PuRh2Si2 [I4/mmm, no. 139], +2% isotropic strain within the (100) plane | TASK (remark: not the ground state) | net magnetic moment μ: 1.2 Bohr magnetons per atom
TaCu2In [P4/mmm, no. 123] | PET-OMat-S (machine-learned potential) | formation enthalpy: 0.1 eV atom⁻¹